Formula & Symmetry & System & Functional & Reaction energy for hydrolysis to NH$_{3}$ [eV per H₂O] \\
\hline
CaN$_{2}$Ta & Fd$\bar{3}$m, cubic & anion: N & r2SCAN & -1.88 \\